{"formula": "Mo3TiTe8", "sg": "#8", "case": "neutral Mo-on-Te antisite (site 1 of 4), 24-atom supercell", "xc": "rVV10", "density of states within about 0.4 eV of the Fermi level [states/eV per atom]": 0.391}
{"formula": "In4Pd3Pt", "sg": "#166", "case": "neutral Pd-on-In antisite (next to 7 Pd and 1 Pt), 32-atom supercell", "xc": "r²SCAN+SOC", "density of states within about 0.4 eV of the Fermi level [states/eV per atom]": 0.340}